First-principles data

r²SCAN gives Zn substituting for Fe in SrAcFeO4 in I4mm (1 in 5) a substitution energy of 0.0 eV.
MACE-MPA-0 (machine-learned potential) predicts that the neutral point defect V_Co (site 2 of 5) in monoclinic Mn₂FeCo₅B₄ in Cm, monoclinic (36-atom cell, from the pure elements) has an energy of formation of 1.7 eV.